We ran GGA-PBEsol on a 5-atom Sn cluster on α-cristobalite SiO2(101) with 4.9 single silanols per nm² (lowest form found, unreacted with the surface) (remark: the same calculation in r2SCAN+rVV10 missed its lab check; the program warned about an electronic state) and found that its per-atom atomization energy of the supported cluster, to free atoms and the bare surface is 2.76 eV. We ran HSE06+D3(BJ)//r2SCAN+rVV10 on a 2-atom Rh cluster adsorbed on Si(111) whose top Si atoms each carry one CH₃ (lowest-energy geometry found, no chemical reaction with the support) (remark: the same calculation in r2SCAN+rVV10 missed its lab check; may include a change of the surface itself; rests on an intact structure that is metastable against reacting with the surface; the program warned about an electronic state) and found that its per-atom atomization energy of the supported cluster, to free atoms and the bare surface is 1.84 eV. When a 6-atom Au cluster on a free monolayer of MoS2, with one top S in 16 missing (lowest form found, unreacted with the surface) is calculated with HSE06+D3(BJ)//r2SCAN+rVV10 (remark: the same calculation in r2SCAN+rVV10 missed its lab check), the per-atom atomization energy of the supported cluster, to free atoms and the bare surface is 2.59 eV. We ran GGA-PBEsol on Sn_5 adsorbed on the (2×2) O(hcp)/Ru(0001) surface at 0.25 ML O coverage (lowest-energy geometry found, no chemical reaction with the support) (remark: the same calculation in r2SCAN+rVV10 missed its lab check; the program warned about an electronic state) and found that its per-atom atomization energy of the supported cluster, to free atoms and the bare surface is 4.45 eV.